CaTi2S4 (C2/m, #12) / r2SCAN / magnitude of the Ti quadrupole coupling constant: 19.9 MHz / highest NQR transition frequency for Ti: 4.26 MHz
NiGaBO4 (Cmcm, #63) / r²SCAN+U / magnitude of the Ga quadrupole coupling constant: 35.2 MHz / highest NQR transition frequency for Ga: 20.1 MHz / EFG V_zz (B): -0.53 ×10²¹ V/m² / (V_xx − V_yy)/V_zz at the B site: 0.71 / magnitude of the B quadrupole coupling constant: 0.518 MHz / highest NQR transition frequency for B: 0.280 MHz